Calculated properties

- a-SiO2 with an OH site density of 4.1 sites/nm², reaction O-[C3H9Si]* + HfCp2Cl2 → O-Hf(C5H5)2Cl* + [C3H9Si]Cl (HfCp2Cl2 = dichlorobis(cyclopentadienyl)hafnium) at a full inhibitor layer of (dimethylamino)trimethylsilane (bound by SiMe3(NMe2) + H* → SiC3H9* + C2H7N; 2.8 per nm²), 1.45 nm² cell: HSE06-D3(BJ)//r2SCAN+rVV10 (remark: not checked against measurements; one patch of a glass that a learned potential made; the slab has a lower form) adsorbed-product state energy with respect to the isolated reactants 0.26 eV, reaction energy including product desorption, relative to the separated reactants 0.35 eV
- H-capped silicon (100)-(2×1) surface, one H on each atom of the dimers, reaction Si-H* + Ru(EtCp)(dmpd) → Si-Ru(EtCp)* + Hdmpd (Ru(EtCp)(dmpd) = (2,4-dimethylpentadienyl)(ethylcyclopentadienyl)ruthenium), 1.18 nm² cell: HSE06-D3(BJ)//r2SCAN+rVV10 (remark: not checked against measurements) adsorbed-product state energy with respect to the isolated reactants -0.78 eV, reaction energy including product desorption, relative to the separated reactants 0.95 eV, reaction energy for desorption of the gaseous product 1.73 eV
- the reaction RhH(CO)* → Rh(CO)* + H* on Rh(111): optB88-vdW//rev-vdW-DF2 (remark: this method puts whole depositions too far uphill) surface reaction energy ΔE, each adsorbate in its own cell -0.02 eV
- cleavage of cyclo[C(CH2CH3)(SiH)CHCHCHCH]* into (EtCp)* and SiH* on the Ru/Si-terminated (110) facet of RuSi (structure type CsCl): optB88-vdW//rev-vdW-DF2 (remark: not checked against measurements) surface reaction energy ΔE, each adsorbate in its own cell 0.26 eV
- elementary step CH3C(CH)C(CH2)CH2* + * → CH3C(C)C(CH2)CH2* + H* on RuAl(100) with Al termination: RPBE//rev-vdW-DF2 (remark: not checked against measurements) surface reaction energy ΔE, each adsorbate in its own cell 1.22 eV
- a-HfO2 with an OH site density of 6.7 sites/nm², reaction [C6H6N]* + Ru(tmm)(CO)3 → [C6H6N]Ru(tmm)(CO)2* + CO (Ru(tmm)(CO)3 = tricarbonyl(trimethylenemethane)ruthenium) at a full inhibitor layer of aniline (bound by aniline + OH* → C6H6N* + H2O; 4.2 per nm²), less one molecule per cell,, 1.19 nm² cell: optB88-vdW//r2SCAN+rVV10 (remark: not checked against measurements; one patch of a glass that a learned potential made) adsorbed-product state energy with respect to the isolated reactants 0.97 eV, reaction energy including product desorption, relative to the separated reactants 1.13 eV
- CHC(C)C* dissociation into CCC* and CH* on Ru(10-15): optB88-vdW//rev-vdW-DF2 (remark: not checked against measurements) surface reaction energy ΔE, each adsorbate in its own cell -0.82 eV
- the reaction cyclo[CH(SiCl)CHCHCHCH]* → (Cp)* + SiCl* on Si-terminated tetragonal MoSi2(112): rev-vdW-DF2 (remark: not checked against measurements; the surface itself rearranges) surface reaction energy ΔE, each adsorbate in its own cell 0.42 eV
- a-Si3N4 with 4.3 NH2/nm² and 4.3 NH/nm², reaction Mo(CO)6 → Mo(CO)5* + CO, 1.16 nm² cell: optB88-vdW//r2SCAN+rVV10 (remark: not checked against measurements; its edge-sharing tetrahedra may be unusually reactive; one patch of a glass that a learned potential made; the slab has a lower form) adsorbed-product state energy with respect to the isolated reactants -0.52 eV, reaction energy including product desorption, relative to the separated reactants -0.15 eV, reaction energy for desorption of the gaseous product 0.37 eV
- decomposition of adsorbed MoO2(NH2)Br to adsorbed MoO2Br and NH2 over the Mo/N-terminated (001) surface of β-Mo2N: r2SCAN+rVV10//rev-vdW-DF2 (remark: this method puts whole depositions too far uphill) surface reaction energy ΔE, each adsorbate in its own cell 0.86 eV
- BPSG dielectric containing three boron and two phosphorus atoms per 14 silicon atoms (represented by Si28B6P4O75), reaction P=O + NH3 → P(NH2)-OH of one molecule with one P=O bond, at one 1.46 Å bond picked for a low product, with the attacked P bonded to 4 O, and the double bond's O to 1 P: r2SCAN+rVV10 (remark: this method missed its lab check on reaction energies; the glass is a bond-switching model; other bonds change too) net reaction energy E_rxn (reference: molecule in vacuum and empty glass matrix, negative values favorable) -0.26 eV
- conversion of adsorbed CCCHCHCC and adsorbed oxygen into adsorbed CCCHCCC and adsorbed OH on Mo(321): r2SCAN+rVV10//rev-vdW-DF2 (remark: not checked against measurements) surface reaction energy ΔE, each adsorbate in its own cell 0.85 eV
- step in which adsorbed TaCl5 and adsorbed AlH2 react to give adsorbed TaCl4 and adsorbed AlH2Cl on Al-terminated Al3Ta(110): r2SCAN+rVV10//rev-vdW-DF2 (remark: this method puts whole depositions too far uphill; the program warned about an electronic state) surface reaction energy ΔE, each adsorbate in its own cell -1.53 eV
- the reaction Ni(acac)2* + O* → Ni(CH3C(O)CHC(CH2)O)(acac)* + OH* on Ni(111), acac: acetylacetonate: r2SCAN+rVV10//rev-vdW-DF2 (remark: this method puts whole depositions too far uphill; its magnetic state may differ from rev-vdW-DF2's) surface reaction energy ΔE, each adsorbate in its own cell -0.58 eV
- W(110) with 0.9 Cl/nm² on the terrace, etch step *WCl + *Cl → WCl2(g) (the W is an adatom, and takes Cl from the terrace), 1.13 nm² cell: RPBE//r2SCAN+rVV10 (remark: not checked against measurements) surface reaction energy before product desorption 0.06 eV
- a-Al2O3 with an OH site density of 7.2 sites/nm², reaction AlMe3 → AlMe2* + Me* (AlMe3 = trimethylaluminium), 1.11 nm² cell: rev-vdW-DF2//r2SCAN+rVV10 (remark: not checked against measurements; one patch of a glass that a learned potential made; other bonds change too; the slab has a lower form) reaction energy from the separated reactants to the adsorbed products, with the surface annealed -1.71 eV
- amorphous TiO2 with 4.1 OH per nm², reaction [C6H6N]* + MoCl5 → Cl* + [C6H6N]MoCl4 at a full inhibitor layer of aniline (bound by aniline + OH* → C6H6N* + H2O; 2.7 per nm²), 1.46 nm² cell: HSE06-D3(BJ)//r2SCAN+rVV10 (remark: not checked against measurements; one patch of a glass that a learned potential made) reaction energy including product desorption, relative to the separated reactants -0.63 eV
- the reaction cyclo[CH(O)CH2CHCHCHCH2CH2CH]* → cyclo[CH2CH2CHCHCH2CHCHCH]* + O* on Cu(111): rev-vdW-DF2 (remark: not checked against measurements) surface reaction energy ΔE, each adsorbate in its own cell -0.11 eV
- the reaction cyclo[CCH2CH2CHCCHCH2CH]* + O* → cyclo[CCCH2CH2CCHCH2CH]* + OH* on Ir(111): optB88-vdW//rev-vdW-DF2 (remark: not checked against measurements) surface reaction energy ΔE, each adsorbate in its own cell 0.01 eV
- reaction cyclo[CH2CH2CH2CH2CH2CH]* → cyclo[CH2CH2CH2CH2CHCH]* + H* on Al-terminated γ-TiAl(110): rev-vdW-DF2 (remark: not checked against measurements) surface reaction energy ΔE, each adsorbate in its own cell -0.13 eV
- pristine rutile SnO2(110), etch step HF(g) → F (on 1 Sn) + H (on 1 O) (HF splitting its H-F bond, starting over Sn and O), 1.29 nm² cell: rev-vdW-DF2//r2SCAN+rVV10 (remark: not checked against measurements; sensitive to the slab's thickness) reaction energy from the separated reactants to the product -1.93 eV
- a-Ta2O5 with an OH site density of 4.7 sites/nm², reaction O-H* + Hf(MeCp)2Me2 → O-Hf(MeCp)2Me* + CH4 (Hf(MeCp)2Me2 = dimethylbis(methylcyclopentadienyl)hafnium), 1.27 nm² cell: r2SCAN+rVV10 (remark: not checked against measurements; one patch of a glass that a learned potential made; the slab has a lower form) adsorbed-product state energy with respect to the isolated reactants -3.24 eV, reaction energy including product desorption, relative to the separated reactants -2.98 eV, reaction energy for desorption of the gaseous product 0.25 eV
- the reaction SiFI2* → SiFI* + I* on Si-terminated PtSi(011) (axes b < a < c): RPBE//rev-vdW-DF2 (remark: not checked against measurements) surface reaction energy ΔE, each adsorbate in its own cell -0.25 eV
- Ti(NH)I3* → Ti(HI)NI2* on N/Ti-terminated TiN(100): r2SCAN+rVV10//rev-vdW-DF2 (remark: this method puts whole depositions too far uphill; a bond is so stretched that an adsorbate may be little more than its pieces) surface reaction energy ΔE, each adsorbate in its own cell 2.43 eV